DFT results

With r2SCAN+U+rVV10, we obtain for triclinic LaNi4As3O12 (space group No. 1) an elastic shear modulus of 50 GPa and a Young's modulus E of 125 GPa.

With r2SCAN+U, we obtain for the (20-1) surface of monoclinic Ti3FeKO8 (space group No. 8) an E_ads(H) on an anion of -0.08 eV.

Calculations on inverse Heusler CoMn2Si with r²SCAN yield an elongation of the equilibrium morphology of 1, an equilibrium crystal shape (ECS) flatness of 1, an average surface energy of the equilibrium crystal shape of 1.975 J m-2, a formation energy E_f of 5 nm NPs of -0.144 eV per atom and a sphericity of the Wulff shape of 0.96.

Calculations on orthorhombic GaSbO4 (space group No. 65) with HSE06 yield a calculated Eg (direct) of 3.05 eV.

With a search for surface states (r2SCAN+rVV10), we obtain for rhombohedral ZnCd4S5 (space group No. 160) a calculated extent of unoccupied surface states into the band gap of 0.00 eV, a calculated extent of occupied surface states into the band gap of 0.00 eV and a calculated total extent of surface states into the band gap of 0.00 eV.

With r²SCAN, we obtain for hexagonal Ga3Zr4C6 (space group No. 194) a minimum swap energy ΔE_swap over pairs of unlike atoms of 3.17 eV.

With r²SCAN, we obtain for triclinic Ti11Li4O24 (space group No. 1) a net magnetization of 0.00 Bohr magnetons per atom.

With HSE06, we obtain for DyTiO3Cl (space group C2/m) (remark: 4f levels left out) a calculated energy gap of 4.97 eV.